First-principles data

1. MgCdGe2P4 (space group I-4): DD-r2SCANH with spin-orbit coupling lowest direct band-to-band transition energy minus band gap in DD-r2SCANH 0.03 eV
2. (0001)-oriented V2InCl6 surface (space group No. 162): r2SCAN workfunction 4.89 eV